Calculated properties

CsCaPO4 (P21/m) was studied in r2SCAN meta-GGA, where its volume equals 17.2 A^3/atom.
A (010)-oriented surface of nickel tungsten oxide NiWO4 (No. 13) was studied in r2SCAN+U, where its surface formation energy equals 0.78 J m⁻².
Within r2SCAN meta-GGA, the strontium cobalt ruthenium oxide Sr2CoRuO6 (No. 12) is found to have a highest magnetic moment on any atom of 2.83 μ_B, a magnetization of 0.00 T and a ferromagnetic stabilization energy relative to the lowest competing magnetic order of -72 meV per magnetic atom.
SrAg6Ge2 (P4/mmm) was studied in r2SCAN meta-GGA, where its crystallographic density Dx equals 8.23 g cm⁻³, its decomposition energy (negative if stable) equals 29 meV per atom, its crystal binding energy relative to isolated atoms equals 3.15 eV per atom and its Fermi-level density of states equals 0.29 per eV per atom.
Within r2SCAN+rVV10, ZrOTe (No. 129) is found to have a volume of 19.9 A^3/atom.
Within r2SCAN meta-GGA, the iron nickel silicide Fe3NiSi (No. 166) is found to have a B0 of 194 GPa.
the bismuth tin oxide Bi12SnO20 (No. 197) was studied in r2SCAN meta-GGA, where its volume equals 16.4 A^3/atom.
Within r2SCAN meta-GGA, the (0001) surface of MgCdTi2O6 (R3) is found to have a surface formation energy of 1.01 J m⁻².